Simulation summary

Q: What does r²SCAN give for $\mathrm{Cd_{In}}$ in Ni3Sn-type InTi$_3$ (1/6 substitution)?
A: The DOS within ~0.4 eV of E$_F$ is 1.169 states/eV per atom.

Task: estimate the HSEsol+SOC result for TaNbMo2 (P4/mmm).
Answer: DOS within ~0.2 eV of E$_F$ 0.505 states/eV per atom and average Fermi velocity 8.462 10⁵ m/s

Q: What does r²SCAN+SOC give for a (100) slab of IrZrBa (P4/nmm) (7.0 Å thin film)?
A: The surface energy is 1.11 J m⁻².

Q: What does HISS give for LiNa$_3$Cs$_2$As$_2$ (Pm)?
A: The calculated largest energy gap near the Fermi level is 1.120 eV and the calculated E$_{gap}$ (HOMO-LUMO) is 1.120 eV.

Task: estimate the TASK result for $\mathrm{V_{F}}^{0}$ (next to 1 Bi, 8 F, 2 Hg and 1 Na) in BiHgNaF$_6$ (P3) (27-atom simulation cell).
Answer: net spin magnetisation per cell 0.998 μB and largest local magnetic moment (spin contribution) 0.532 μB

Q: What does HSE06 give for $\mathrm{As_{B}}^{0}$ (next to 1 P) in B$_6$P$_3$AsSb$_2$ (Cm) (36-atom supercell, referenced to the pure elements) (remark: doubtful: it includes the strain energy of another functional's geometry)?
A: The formation energy is 3.78 eV.

Task: estimate the HSEsol result for Al$_3$Ni$_2$Ta (P4/mmm).
Answer: calculated bandgap 0.00 eV

Q: What does LDA give for AlZnAg$_2$Sc$_4$ (R$\bar{3}$m)?
A: The DOS within ~0.4 eV of E$_F$ is 0.996 states/eV per atom.

Q: What does PBEsol give for $\mathrm{O_{i}}^{0}$ in Sn$_2$Cd$_3$MgO$_8$ (Pm) (56-atom supercell, referenced to the pure elements)?
A: The formation energy is 1.40 eV.

Task: estimate the r²SCAN+SOC result for a neutral Sr interstitial in Sr2Pd4SnSb3 (P-4m2) (30-atom cell).
Answer: DOS within ~0.4 eV of E$_F$ 0.429 states/eV per atom

Task: estimate the r²SCAN result for a (100) slab of Cu$_2$Ni$_3$Co (Pmn2$_1$) (4.9 Å thin film).
Answer: magnetic moment 0.68 Bohr magnetons per atom

Task: estimate the r²SCAN result for $\mathrm{Pb_{Ag}}$ (site 3 of 4) in AlAg$_7$ (Pmmm) (1/28 substitution).
Answer: unit-cell edge length a 2.921 Å, lattice parameter b 5.823 Å, lattice parameter c 8.162 Å, ⟨d⟩ from the doped site to its 12 NNs 2.986 Å and relative variation of the volume per atom 2.037 %

Task: estimate the PBEsol result for Sn$_4$Ir$_4$ZrHf$_3$ (Pm).
Answer: DOS within ~0.4 eV of E$_F$ 0.479 states/eV per atom and ΔH$_{mix}$ relative to HfIrSn (Pnma) and ZrIrSn (Pnma) 0.046 meV atom⁻¹

Task: estimate the r²SCAN result for As substituting for Si (site 2 of 2) in Mg2Si (P-62m) (1 in 18).
Answer: DOS within ~0.4 eV of E$_F$ 0.185 states/eV per atom

Q: What does OFR2 give for Al$_{12}$Ru (Im$\bar{3}$)?
A: The DOS within ~0.4 eV of E$_F$ is 0.275 states/eV per atom.

Task: estimate the revTPSS result for $\mathrm{H_{i}}^{0}$ in Pa$_3$P$_4$ (I$\bar{4}$3d) (28-atom simulation cell).
Answer: DOS within ~0.4 eV of E$_F$ 1.217 states/eV per atom

Task: estimate the r²SCAN result for ordered Ta$_{0.5}$Nb$_{0.5}$N (P$\bar{6}$m2).
Answer: calculated bandgap 0.00 eV

Task: estimate the HSE06 result for Al$_6$Cu$_3$Co (P3m1).
Answer: DOS within ~0.2 eV of E$_F$ 0.146 states/eV per atom

Q: What does r²SCAN give for Ni substituting for Mn in MnFeAl4 (P4/mmm) (1 in 4)?
A: The DOS within ~0.4 eV of E$_F$ is 0.307 states/eV per atom, the DOS spin polarization near E$_F$ is -33.10 %, the net spin magnetisation per cell is 5.941 μB and the largest local magnetic moment (spin contribution) is 2.537 μB.

Task: estimate the HSE06 result for $\mathrm{O_{N}}$ (site 2 of 2) in In$_4$N$_2$PAs (R3m) (1/8 substitution).
Answer: DOS within ~0.4 eV of E$_F$ 0.078 states/eV per atom

Q: What does WC give for a (111) slab of bcc sodium (4.8 Å thin film)?
A: The WF is 2.69 eV.
Experiment gives Na (Im-3m) a work function of 2.7 eV (polycrystal, preferred literature value).

Q: What does optB88-vdW give for a (11$\bar{2}$0) slab of PtLa$_2$Ba (R$\bar{3}$m) (6.3 Å thin film) (remark: doubtful: it includes the strain energy of another functional's geometry)?
A: The surface energy is 0.92 J m⁻².

Q: What does HSE06 give for $\mathrm{Fe_{Ni}}$ in NiV$_2$Si$_2$ (C2/m) (1/6 substitution)?
A: The substitution energy is 2.09 eV.

Task: estimate the LDA result for a (110) slab of AlAg$_2$Mn$_2$S$_6$ (C2/m) (9.7 Å thin film) (remark: doubtful: it includes the strain energy of another functional's geometry).
Answer: surface energy 0.80 J m⁻²

Q: What does WC give for $\mathrm{Si_{C}}$ in KC (I4$_1$/acd) (1/16 substitution)?
A: The calculated largest energy gap near the Fermi level is 2.325 eV and the calculated E$_{gap}$ (HOMO-LUMO) is 2.325 eV.

Q: What does TASK give for a (001) slab of LaScO$_3$ (lanthanum scandate) (P2$_1$/m) (6.4 Å thin film)?
A: The ionization energy is 5.11 eV.

Q: What does r²SCAN give for Be4SiGe3P2Sb2As4 (P1) (remark: doubtful: the gap is so narrow that the bands may be crossed or inverted)?
A: The calculated bandgap is 0.13 eV.

Task: estimate the LDA result for Ir$_3$Ti$_4$ (P$\bar{1}$).
Answer: DOS within ~0.4 eV of E$_F$ 0.847 states/eV per atom

Q: What does r²SCAN+D3(BJ) give for a sheet of BSe (Fmm2) (2 layers) (remark: doubtful: the cell may not be fully relaxed)?
A: The harmonic mean of the directional hole effective masses is 7.692 mₑ.

Task: estimate the r²SCAN result for a (100) slab of TiZrSi (P4/nmm) (3.8 Å thin film).
Answer: nearest-neighbor distance averaged over all atoms 2.592 Å, film thickness (nucleus to nucleus) 1.939 Å and shortest interatomic distance d$_{min}$ 2.575 Å

Task: estimate the MACE-MPA-0 (machine-learned potential) result for Lu$_8$CNO$_6$ (Fm$\bar{3}$m).
Answer: G$_{Hill}$ 74.00 GPa, aggregate Young's modulus Y (VRH) 191.2 GPa, maximum phonon frequency at Γ (simulation cell) 483.2 cm-1, ΔH$_{mix}$ relative to Lu$_4$NO$_3$ (Pm$\bar{3}$m) and Lu$_4$CO$_3$ (Pm$\bar{3}$m) -10.23 meV atom⁻¹, Voigt-Reuss-Hill Poisson ratio ν$_{VRH}$ 0.292 and polycrystalline P-wave velocity 4.591 km s⁻¹

Q: What does PBEsol give for the (10-11) surface of Ba2N (R-3m) (13.4 Å film)?
A: The WF is 2.09 eV.